First-principles data

Formula; Space group; Case; Functional; Remark; Magnetic moment [μB/atom]
IrCoPtAl; P4mm; (110) surface, 3.9 Å film; r2SCAN meta-GGA; -; 0.73
Al₃Mn(100) slab; P4₂/mnm; slab thickness = 12.4 Å; HSE06 hybrid DFT; -; 0.63
Pt₃PdCr; Cm; -; DFT (PBEsol); -; 0.28
Ga₄IrCo₃; Pmmm; -; DFT-LDA; -; 0.01
Rh2Ni3; Immm; (001) surface, 6.4 Å film; WC; -; 0.66
Ca2Fe2O4BrCl; Cm; -; DFT (PBEsol); -; 0.78
Ni₂PdCo(112̄0) slab; P3m1; slab thickness = 5.1 Å; HSE06 hybrid DFT; doubtful: the run may have ended in a false, metastable or unconverged electronic or spin state; 1.04
CoMn₂V₃; P4/mmm; -; optPBE-vdW; -; 0.25
GaPd₂Mn(100) slab; I4/mmm; slab thickness = 5.9 Å; DFT (PBEsol); -; 1.08
Ni₂CoRu(101̄0) slab; R3̄m; slab thickness = 5.1 Å; optPBE-vdW; -; 0.73
FePt2; -; (10-10) film, about 13 Å thick, with Ru for the outermost Fe; HSE06 hybrid DFT; -; 1.29
Ni₂HoGe₂(100) slab; I4/mmm; slab thickness = 4.0 Å; DFT (PBEsol); not the ground state; 0.70
Eu2CN2Cl2; C2/m; -; LDA+U; -; 2.00
MnPd4Cu4; I4/mmm; -; r2SCAN meta-GGA; -; 0.51
CoTi₆S₂(101̄0) slab; P6̄2m; slab thickness = 11.6 Å; r2SCAN meta-GGA; -; 0.21
LaCo2SiN; Cmcm; -; DFT-LDA; -; 0.17